According to HSE06+D3(BJ), trigonal Hf4Se3S5 (P3m1, #156) has a volume per atom of 22 Å³ per atom.